Calculated properties

compound	symmetry	method	result
Y6MoO12	R-3	r2SCAN meta-GGA	εs 28
monoclinic Al2 Ba2 Cd3 Si2 Zn1	#5	PET-OMAD-S (machine-learned potential)	modulus of rigidity (Hill average) 36.80 GPa; Hill-averaged Young's modulus 90.08 GPa; highest Γ-point phonon frequency of the simulation cell 341.8 cm⁻¹; VRH Poisson's ratio 0.224; isotropic aggregate VP 4.264 km/s; isotropic aggregate VS 2.543 km/s
MoZr2N	Immm	DFT (PBEsol)	average DOS within approximately ±0.2 eV of the Fermi level 0.709 states/eV per atom; mean Fermi speed 3.159 10⁵ m/s
trigonal BaMoBiO6 (barium molybdenum bismuth oxide)	#149	SevenNet-l3i5 (machine-learned potential)	min. optical phonon freq. at Γ (imag. as negative) 33.54 cm⁻¹